Simulation summary

Cs3Pu3SbS8 (No. 166) by r²SCAN+rVV10 → density of states at the Fermi level with spin-orbit coupling 0.74 per eV per atom
SrCuZnGe2 (No. 119) by r2SCAN → maximum ρλ over the transport axes 23.9 ×10⁻¹⁶ Ω m²
KTlCdGeTe4 (I222) by HSE06 → computed energy band gap 1.5 eV
Sc3PTe2 (C2/m) by r2SCAN → volume per atom 23 Å^3/atom
Zr6PtSb2 (No. 189) by r2SCAN → number of 5p electrons per antimony atom in filled states 3.6, Sb 5p-band center vs. EF (occupied states) -3.63 eV
Ca3Ni3Al (Cmcm) by r2SCAN → plasma frequency 3.26 eV, rms electron group velocity at EF 4.06 ×10⁵ m/s, interconnect figure of merit ρλ 20.1 ×10⁻¹⁶ Ω m², lowest Drude plasma frequency 2.16 eV, maximum plasma frequency 4.22 eV, ρλ along the most favorable axis 13.5 ×10⁻¹⁶ Ω m²
Cu2At3 (No. 44) by r²SCAN+rVV10 → mean Bader basin volume V_Bader of Cu 17.1 Å³, mean Bader basin volume V_Bader of At 42.8 Å³
Zr2CoCu (No. 123) by r2SCAN → μ_0M_s 0.065 T, spin polarization at EF 7 %
C20H14MnO10 (P-1) by r²SCAN+rVV10 → average QTAIM charge of Mn 1.61 e, average QTAIM charge of H 0.26 e, average QTAIM charge of C 0.37 e, average QTAIM charge of O -1.25 e
InAsF6 (R-3) by r2SCAN → me* 0.84 m₀
D03 Ta3W (No. 225) by r2SCAN (remark: metallic, and in good metals electrons carry most of the heat) → electronic part of the thermal conductivity at 300 K derived from the electrical resistivity via the W–F law 71 W m⁻¹ K⁻¹, bulk-to-shear modulus ratio 3.12, longitudinal elastic wave velocity (vl) 4.35 km/s, transverse speed of sound 2.06 km/s, mean sound velocity vm 2.32 km/s, TD 266 K, minimum lattice contribution to the thermal conductivity 0.70 W m⁻¹ K⁻¹
MgMnTe2 (No. 115) by HSE06 → computed energy band gap 3.2 eV